## rhombohedral ordered In$_{0.5}$Ga$_{0.5}$Sb$_{0.5}$P$_{0.5}$ (R3m)
r2SCAN results
Hill shear modulus: 34.35 GPa
Hill Young's modulus E$_{H}$: 86.58 GPa
elastic stiffness constant C$_{11}$: 113.2 GPa
elastic stiffness constant C$_{12}$: 37.46 GPa
elastic stiffness constant C$_{13}$: 29.50 GPa
elastic stiffness constant C$_{33}$: 122.5 GPa

## zincblende BAs
LAK results
computed band gap E$_{g}$: 1.71 eV
lab value: band gap 1.8 eV (approximate value)